## Ca₃Cu₂Ni(PO₄)₄ (P2₁, no. 4)
r2SCAN+U results
CBM effective mass: 11.00 mₑ

## Y2O2(CO3) (Cmcm)
r²SCAN results
CBM effective mass: 1.20 mₑ

## RaPd₂S₄ (P2₁/m, no. 11)
r²SCAN results
CBM effective mass: 0.97 mₑ

## Tl2Ba(SeO3)2 (R-3m)
r2SCAN+rVV10 results
CBM effective mass: 0.90 mₑ

## K₂RaBr₆ (P1̄, no. 2)
r2SCAN+rVV10 results
CBM effective mass: 5.70 mₑ

## C₁₄H₁₅FN₂O₂S (P1̄, no. 2)
r2SCAN+rVV10 results
CBM effective mass: 8.50 mₑ

## SrSnO₃ (P2₁/c, no. 14)
r²SCAN results
CBM effective mass: 0.36 mₑ

## K2TlPaTe4 (P2/m)
r2SCAN+rVV10 results
CBM effective mass: 10.00 mₑ

## CuRhSnS₄ (Imma, no. 74)
r²SCAN results
CBM effective mass: 0.49 mₑ

## C6H22N4O16P4Zn4 (P-1)
r2SCAN+rVV10 results
CBM effective mass: 0.74 mₑ

## Ba₂InAsSe₅ (Cmc2₁, no. 36)
r2SCAN+rVV10 results
CBM effective mass: 0.63 mₑ

## AlH₂P₃O₁₀·2H₂O (P2/c, no. 13)
r2SCAN+rVV10 results
CBM effective mass: 0.52 mₑ

## CuGeAsS (R3m, no. 160)
HSE06 with spin–orbit coupling results
CBM effective mass: 0.10 mₑ

## ordered Hg₀.₅Zn₀.₅Cl (I4/mcm, no. 140)
r2SCAN+rVV10 results
CBM effective mass: 0.66 mₑ

## YNb₂O₅N (P1, no. 1)
r²SCAN results
CBM effective mass: 6.30 mₑ

## (NH₄)₃P₃O₆N₃H₃·H₂O (P2₁, no. 4)
r2SCAN+rVV10 results
CBM effective mass: 0.53 mₑ

## PbPtF₆ (R3̄m, no. 166)
r²SCAN results
CBM effective mass: 0.88 mₑ

## K₄FeO₄ (P1̄, no. 2)
r2SCAN+U results
CBM effective mass: 42.00 mₑ

## RaGa2GeS6 (P1)
r²SCAN results
CBM effective mass: 1.50 mₑ

## Rb₂AuBr₇ (I4/mmm, no. 139)
r2SCAN+rVV10 results
CBM effective mass: 0.33 mₑ

## C₉H₁₀Br₂N₂O₃ (P1̄, no. 2)
r2SCAN+rVV10 results
CBM effective mass: 12.00 mₑ

## Cs₂RbInP₂ (Ibam, no. 72)
r2SCAN+rVV10 results
CBM effective mass: 0.23 mₑ

## C₃H₇N₉O (P2₁/c, no. 14)
r2SCAN+rVV10 results
CBM effective mass: 10.00 mₑ

## ordered K₁.₅Li₀.₅BeH₄ (P3̄m1, no. 164)
r²SCAN results
CBM effective mass: 0.64 mₑ

## La₂CoAlO₆ (R3̄, no. 148)
r2SCAN+U results
CBM effective mass: 1.40 mₑ

## C₅H₁₁F₄N₂P (P1̄, no. 2)
r2SCAN+rVV10 results
CBM effective mass: 2.00 mₑ

## C17H16O2 (P21)
r2SCAN+rVV10 results
CBM effective mass: 13.00 mₑ

## VMoO₅ (P1, no. 1)
r2SCAN+U+rVV10 results
CBM effective mass: 4.20 mₑ

## Bi₂InCrO₆ (P2₁/c, no. 14)
r2SCAN+U results
CBM effective mass: 0.69 mₑ

## Si(NH₂)₂F₂ (C2/m, no. 12)
r2SCAN+rVV10 results
CBM effective mass: 0.50 mₑ

## Fe2PdO5 (C2/c)
r2SCAN+U results
CBM effective mass: 1.10 mₑ

## LiYPaSe₄ (Imma, no. 74)
r2SCAN+rVV10 results
CBM effective mass: 1.20 mₑ